Computed values

WMoS4 [Pmma], sheet, 1 layer; PBE+D3(BJ); cleavage energy: 0.54 J m⁻²
TiBiRu2O6 [R3]; r²SCAN (remark: doubtful: the cell and its end members may not have kept one structure); enthalpy of mixing ΔH_mix from the R3c end members BiRuO₃ and TiRuO₃: 82.83 meV atom⁻¹
IrRu [P6̄m2, no. 187], (112̄0) slab, 4.1 Å thick layer; GGA-PBE; density of states within about 0.2 eV of the Fermi energy: 1.791 states/eV per atom
Ge₃SnSi₂N₈ [Pm, no. 6]; LDA; conduction-band effective mass: 0.35 m_0
Cu₂BaPAs [I4mm, no. 107], (100) slab, 4.1 Å thick layer; GGA-PBEsol; vacuum work function: 4.50 eV
AgAu₂ [P3̄m1, no. 164], (0001) slab, 14.1 Å thick layer; SevenNet-0 (machine-learned potential); surface energy γ: 0.53 J m⁻²
Bi₂Sb₂Se₃Te₃ [P1, no. 1]; HSE; calculated largest gap near EF: 0.445 eV; calculated HOMO-LUMO gap: 0.445 eV
AlYO3 [P3m1], (11-20) surface, 8.3 Å film; GGA-PBEsol; surface energy γ: 1.05 J m⁻²